Ru substituting for Al at the (112)[1-10] symmetric tilt grain boundary in θ-CuAl2, 1.21 solute atoms per nm² by RPBE (remark: not checked against measurements; may include another fault beside the boundary; a lower structure may exist; a lower, rearranged form isn't counted) -> lowest segregation energy relative to the same kind of site in bulk CuAl2 (negative if bound) -1.09 eV